DFT results

- cubic zirconium monocarbide (Fm-3m), iron replacing carbon, Δμ_i ≤ 0 and vacancy E_f ≥ 0 as the only bounds on the rich limits, no limits from other compounds: optB86b-vdW on r2SCAN geometries (remark: not checked against measurements) solution energy of Fe under Zr-rich conditions, relative to bulk Fe 4.12 eV, solution energy of Fe under C-rich conditions, relative to bulk Fe 5.30 eV
- Al3Sc (Pm-3m), Bi on Al's site: r²SCAN (remark: not checked against measurements) solution energy of Bi relative to bulk Bi and bulk Al 1.78 eV
- cubic hafnium monocarbide (Fm-3m), sodium replacing hafnium, Δμ_i ≤ 0 and vacancy E_f ≥ 0 as the only bounds on the rich limits, no limits from other compounds: RPBE on r2SCAN geometries (remark: not checked against measurements) solution energy of Na under Hf-rich conditions, relative to bulk Na 6.24 eV, solution energy of Na under C-rich conditions, relative to bulk Na 5.12 eV
- Nb4N3 (I4/mmm), Sc on Nb's site, the lowest of the inequivalent sites: optB86b-vdW on r2SCAN geometries (remark: not checked against measurements) solution energy of Sc relative to bulk Sc and bulk Nb -1.61 eV